First-principles data

ordered Ba0.5Ca0.5MgPH (Imma) | vdW-DF3-opt2 (remark: doubtful: it includes the strain energy of another functional's geometry) | formation energy: -0.8 eV per atom
YbAuSb (P63mc) | DFT-HSE06 (remark: doubtful: it includes the strain energy of another functional's geometry) | formation energy: -0.9 eV per atom